Q: What does DFT-r2SCAN give for a Zn atom (bonded to 5 O; to 4 O without the defect; 2.65 Å from the defect) at interstitial H (charge -1; as a hydroxyl; nearest metals Ga at 2.6 Å, Zn at 2.6 Å, Zn at 2.7 Å, In at 3.0 Å and Ga at 3.2 Å) in amorphous InGaZnO4 (remark: not checked against measurements; a learned potential made the glass; it may ionize in a larger cell; metals trap two of the electrons, and in HSE06 such forms are almost never as stable as charge +1; includes a lasting rearrangement of the glass; without the cell's charged background, about 0.2 eV higher per unit of positive charge; with the core hole its sign may differ)?
A: The initial-state Zn 1s binding-energy shift (relative to its element's mean in the defect-free film) is -0.01 eV and the initial-state Zn 1s binding-energy shift (relative to the same atom without the defect) is 0.01 eV.

Task: estimate the DFT-r2SCAN result for a Zn atom (bonded to 4 O; 3.86 Å from the defect) at an O vacancy holding one H (charge +1; as H on metal; the missing O was bonded to 1 In and 2 Zn; nearest metals Zn at 1.8 Å, Zn at 1.9 Å, In at 2.8 Å, Zn at 2.8 Å and Zn at 3.3 Å) in amorphous oxide with a metal composition of In:Ga:Zn = 1:1:2 (remark: not checked against measurements; a learned potential made the glass; without the cell's charged background, about 0.2 eV higher per unit of positive charge; with the core hole its sign may differ).
Answer: initial-state Zn 1s binding-energy shift (relative to its element's mean in the defect-free film) 0.29 eV and initial-state Zn 1s binding-energy shift (relative to the same atom without the defect) 0.10 eV